Computed values

| Compound | Symmetry | System | Theory | Remark | Local moment on the Co atom (charge 0, in its PAW sphere) [μB] |
|---|---|---|---|---|---|
| ordered In0.25Al0.75P | P-43m | Co in an interstitial position (Co_{i}), an ordered alloy | DFT (r2SCAN) | a lower state may be missing | 1.03 |